First-principles data

At the r²SCAN level, Ru2Ba3As2F4 in I4/mmm, No. 139 shows a bulk modulus of 75 GPa.

At the r²SCAN level, ZnAu2Lu in R-3m, No. 166 shows a shear modulus of 22 GPa and a Young's modulus of 61 GPa.